Calculated properties

Q: What does ωB97X-D3(BJ) give for the gas-phase reaction Ru(EtCp)(dmpd) + Si(NH2)4 → Ru(NHSi(NH2)3)(dmpd) + EtCpH (second reactant: a molecular model of an amino group; surface modeled: silicon nitride; EtCpH: 1-ethylcyclopentadiene, dmpd: 2,4-dimethylpentadienyl)?
A: The interatomic distance R(H-C) of the newly created bond in the second product is 1.11 Å and the H–C Mayer bond order in the second product (new bond) is 0.92.